First-principles data

compound, case, theory, remark, ⁶⁷Zn quadrupole coupling C_Q (eQV_zz/h) [MHz]
amorphous Ga-Zn oxide (Ga:Zn = 1:1), "Zn atom (bonded to 3 O; to 4 O without the defect; 1.50 Å from the defect) at an O vacancy (charge 0; the missing O was bonded to 1 Ga and 3 Zn; nearest metals Zn at 1.5 Å, Ga at 1.7 Å, Zn at 1.8 Å, Zn at 2.5 Å and Ga at 3.3 Å)", LAK on r²SCAN geometries, such values missed their lab check; a learned potential made the glass, 17.1